Calculations on Ga2SbAs (I-42d) with r²SCAN+rVV10 yield a volume per atom of 25.3 A^3/atom.
With r²SCAN+U, we obtain for Co1 O6 Sr2 Y1 (I4/mmm, no. 139) a Néel point of 34 K, a molecular-field ordering temperature of 44 K, a paramagnetic Curie temperature θp of -45 K, a magnon bandwidth of 12 meV, a maximum magnon velocity v_max of 7.2 km s⁻¹ and a min. magnon speed of 4.9 km s⁻¹.
With r²SCAN+U, we obtain for Na3 Ni2 O6 Ru1 (C2/m, no. 12) a stiffness matrix element C11 of 252 GPa, a stiffness matrix element C12 of 87.9 GPa, a stiffness matrix element C13 of 59.7 GPa, a stiffness matrix element C22 of 253 GPa, a stiffness matrix element C23 of 60.9 GPa and a stiffness matrix element C33 of 194 GPa.
Calculations on BaSr2MgSe4 (Cmcm) with r²SCAN+rVV10 yield a compression modulus of 42 GPa.
With r²SCAN, we obtain for Au1 Sr1 Y1 (P4/nmm, no. 129) a g(EF) of 1.27 per eV per atom.
Calculations on La3Ir3Sb4 (I-43d) with r²SCAN yield an unscreened Drude ħω_p of 1.31 eV, an energy of the lowest plasmon mode of 14.24 eV, an absorptance averaged over the solar spectrum in the opaque limit of 52 %, a daylight transmission at 10 nm thickness of 35 % and an avg. Im ε_inter for λ from 800 to 2500 nm of 29.
With r²SCAN, we obtain for antiperovskite Ca3PbO a ⟨V_Bader⟩(Ca) of 14.5 Å^3, a ⟨V_Bader⟩(Pb) of 53.3 Å^3 and a ⟨V_Bader⟩(O) of 16.4 Å^3.
With r²SCAN+rVV10, we obtain for Ge1 Sb2 Te1 Y4 (P2/m, no. 10) a volume per atom of 28.4 A^3/atom.
Calculations on Tl2Mn2TiS6 (C2/m) with r²SCAN yield an average Bader charge of Tl of 0.64 e, an average Bader charge of Mn of 1.34 e, an average Bader charge of Ti of 1.88 e and an average Bader charge of S of -0.97 e.
With r²SCAN, we obtain for La3 Rh1 (Pnma, no. 62) a magnetization M of 0.15 μB/atom.
Calculations on ordered Ba0.5Ca0.5MoO4 (I-4m2, no. 119) with r²SCAN yield an average electron effective mass of 1.30 m0.
With r²SCAN, we obtain for SrYSi3 (Cmcm) an optical reflectivity R at 450 nm of 44 %, an optical reflectivity R at 550 nm of 50 %, an optical reflectivity R at 633 nm of 54 % and an optical reflectivity R at 650 nm of 56 %.